Calculations on the (100) surface of VNi2Ga (space group I4/mmm) (3.9 Å film) with r2SCAN yield a N(E) within ~0.2 eV of E<sub>F</sub> of 0.749 states/eV per atom.
With r2SCAN, we obtain for the (110) surface of Hf3Se (space group Cmcm) (10.1 Å film) a N(E) within ~0.2 eV of E<sub>F</sub> of 0.865 states/eV per atom.
Calculations on SnTe2 (space group R-3m) with HSE06+D3(BJ) yield a N(E) within ~0.2 eV of E<sub>F</sub> of 0.380 states/eV per atom.
With rev-vdW-DF2, we obtain for YSc<sub>4</sub> (space group I4/mmm) a N(E) within ~0.2 eV of E<sub>F</sub> of 1.947 states/eV per atom.
Calculations on the (010) YbH<sub>2</sub>O<sub>2</sub>Cl surface (space group P2<sub>1</sub>/m) (t<sub>film</sub> = 3.5 Å) with r2SCAN (remark: doubtful: the average over energy may be far from the value at the Fermi level itself, and can even change the other way) yield a N(E) within ~0.2 eV of E<sub>F</sub> of 1.860 states/eV per atom.
With PBEsol, we obtain for a (10-10) film of Y3Sb2Te (about 11 Å thick ({211} on the underlying cubic axes), with Sc for the outermost Y) a N(E) within ~0.2 eV of E<sub>F</sub> of 0.744 states/eV per atom.
Calculations on the (001) Ni<sub>3</sub>In<sub>4</sub> surface (space group C2/m) (t<sub>film</sub> = 4.9 Å) with r2SCAN (remark: doubtful: the average over energy may be far from the value at the Fermi level itself, and can even change the other way) yield a N(E) within ~0.2 eV of E<sub>F</sub> of 0.584 states/eV per atom.
Calculations on ZrIrCu (space group Cmcm) with HSE06 yield a N(E) within ~0.2 eV of E<sub>F</sub> of 0.474 states/eV per atom.
With PBEsol, we obtain for the (100) NpAsS surface (space group P4/nmm) (t<sub>film</sub> = 7.6 Å) a N(E) within ~0.2 eV of E<sub>F</sub> of 2.003 states/eV per atom, an electron spin polarization in an energy window around E<sub>F</sub> of 88.38 % and a highest spin moment of any atom of 3.360 μ_B.
Calculations on Ru<sub>4</sub>Ir<sub>4</sub>Co (space group I4/mmm) with vdW-DF-cx yield a N(E) within ~0.2 eV of E<sub>F</sub> of 0.921 states/eV per atom.
With r2SCAN+SOC, we obtain for the (100) TiNb<sub>5</sub> surface (space group Cmmm) (t<sub>film</sub> = 4.6 Å) a N(E) within ~0.2 eV of E<sub>F</sub> of 1.383 states/eV per atom.
Calculations on Ti<sub>3</sub>RuZn<sub>2</sub> (space group P4/mmm) with PBEsol yield a N(E) within ~0.2 eV of E<sub>F</sub> of 0.450 states/eV per atom, a Hill shear modulus of 72.32 GPa, a polycrystalline Young's modulus (Hill) of 187.7 GPa, an elastic stiffness constant C<sub>11</sub> of 248.2 GPa, an elastic stiffness constant C<sub>12</sub> of 115.6 GPa and an elastic stiffness constant C<sub>13</sub> of 124.2 GPa.